[HSEsol] Ce₄Rh₁₂Si (Im-3m), neutral V_{Rh} defect (9-fold site), supercell size: 34 atoms: average DOS within approximately ±0.4 eV of the Fermi level = 0.610 states/eV per atom
[DFT (r2SCAN)] Cd₅ZnS₂Se₄ (P31m), (10-10) face, 6.3 Å thin film: mean nearest-neighbor separation = 2.478 Å, distance between the top and bottom atomic planes of the slab = 4.439 Å, closest atom–atom distance = 2.454 Å
[DFT (r2SCAN)] Sn₂Ge₃Te₅ (Cm), neutral Teᵢ defect, supercell size: 40 atoms: largest host-atom relaxation distance = 1.070 Å
[r²SCAN+D3(BJ)] Ga₂Te₂BrI (Cm), neutral Te_{I} defect, supercell size: 36 atoms: total magnetic moment per cell = 1 Bohr magnetons, maximum spin magnetic moment on a single atom = 0.407 Bohr magnetons
[TASK] ZnCuAl₄O₈ (F-43m): average DOS within approximately ±0.4 eV of the Fermi level = 0.224 states/eV per atom, spin polarisation in the vicinity of the Fermi level = -98.79 %, maximum spin magnetic moment on a single atom = 0.663 Bohr magnetons
[hybrid DFT (HSE06)] AgCu₈ (R-3), (10-11) face, 15.1 Å thin film: calculated bandgap = 0.00 eV
[DFT (PBEsol)] LaRuSn₃ (I4mm), (1 0 0) face, 4.7 Å thin film: calculated bandgap = 0.00 eV [experimental value: bulk LaRuSn3 (Pr3Rh4Sn13 type, Pm-3n): band gap 0 eV (a metal, no gap)]
[vdW-DF-C09] ZrMnPt₂ (I-4m2): average DOS within approximately ±0.2 eV of the Fermi level = 0.481 states/eV per atom, mean Fermi speed = 4.259 10⁵ m/s, spin polarisation in the vicinity of the Fermi level = -46.15 %, maximum spin magnetic moment on a single atom = 3.486 Bohr magnetons
[DFT (PBEsol)] Co₂Ag₂Cu (C2/m), (0 0 1) face, 16.6 Å thin film: E_surf = 1.50 J m⁻²
[DFT (r2SCAN)] Rh₂Al₅ (P6₃/mmc), Si_{Al} defect (next to 8 Al and 4 Rh), 1 in every 20 substituted: average DOS within approximately ±0.4 eV of the Fermi level = 0.210 states/eV per atom
[DFT (PBEsol)] AgAs₂ (P2₁/c): calculated largest energy gap near the Fermi level = 0.305 eV, calculated HOMO-LUMO energy gap ΔEHL = 0.305 eV
[PBEsol+DMFT] Fe₃Co₂Pt₃Ni₄ (Pm), neutral V_{Ni} defect (next to 2 Co, 4 Fe and 6 Ni), supercell size: 24 atoms: maximum long-time d-shell magnetic moment in the paramagnetic phase = 2.680 Bohr magnetons, maximum short-time (τ = 0) d-shell moment = 2.863 Bohr magnetons
[HSE12] TiNi₂Cu (P4/mmm), (1 1 0) face, 10.7 Å thin film: average DOS within approximately ±0.2 eV of the Fermi level = 0.279 states/eV per atom
[hybrid DFT (HSE06)] Sn₃Si₁₃ (Cm): calculated largest energy gap near the Fermi level = 0.733 eV, calculated HOMO-LUMO energy gap ΔEHL = 0.733 eV
[hybrid DFT (HSE06)] In₄AlAs₄Sb (I-4m2), Cd_{Al} defect, 1 in every 5 substituted (remark: doubtful: it includes the strain energy of another functional's geometry): ΔE_sub = 1.19 eV
[HISS] CaScNi₂Al₄ (Amm2), (0 1 0) face, 6.0 Å thin film: average DOS within approximately ±0.2 eV of the Fermi level = 0.561 states/eV per atom
[DFT (PBEsol)] CaAgCuSi₂, (100) film, thickness ≈ 8 Å, Zn substituted for the outermost Ag: work function φ = 3.98 eV
[DFT (r2SCAN)] CuRhCo12Pd2 (Imm2) (remark: doubtful: it includes the strain energy of another functional's geometry): ΔE_mix vs. P-6m2 RhCo₆Pd and P-6m2 CuCo₆Pd = -1.595 meV atom⁻¹
[optPBE-vdW] Ag₂In₅Sn (Cm), (0 1 0) face, 6.4 Å thin film (remark: doubtful): average DOS within approximately ±0.2 eV of the Fermi level = 0.354 states/eV per atom
[r²SCAN+D3(BJ)] ZrP2O6F2 (P-3), neutral P vacancy, 33-atom cell: average outward displacement of the defect's nearest neighbors = -0.298 Å, largest host-atom relaxation distance = 1.016 Å
[hybrid DFT (HSE06)] Bi₃AsSe₂ (C2/c), (0 1 0) face, 13.8 Å thin film: work function φ = 3.41 eV
[DFT (r2SCAN)] HgZn₂Se₃ (Cc): ΔEf = -0.64 eV atom⁻¹
[hybrid DFT (HSE06)] Si₂C₃ (Cm), Ge_{C} defect (site 6 of 6), 1 in every 30 substituted: calculated largest energy gap near the Fermi level = 1.512 eV, calculated HOMO-LUMO energy gap ΔEHL = 1.512 eV
[PBEsol+SOC] PuTe (Fm-3m), (110) surface, 10.9 Å film: average DOS within approximately ±0.2 eV of the Fermi level = 3.539 states/eV per atom, maximum spin magnetic moment on a single atom = 5.245 Bohr magnetons, maximum absolute site-resolved orbital moment m_orb = 2.499 Bohr magnetons